DFT results

crystal	symmetry	theory	result
YAuSnTe3	Cmcm	HSE06	theoretical minimum vertical gap between the valence and conduction bands 1.18 eV; theoretical SOC-corrected band gap 0.16 eV; theoretical SOC-corrected minimum direct gap 1.08 eV
Ag3MoBr6Cl2	C2/m	r2SCAN+U+rVV10	saturation magnetic polarisation J_s 0.052 T; spin polarization ratio at the Fermi level 50 %